Computed values

crystal & symmetry & functional & energy of mixing from GaSb and GaP in the F-43m structure [meV/atom] \\
\hline
Ga2SbP & P-4m2 & PBE & 67.20 \\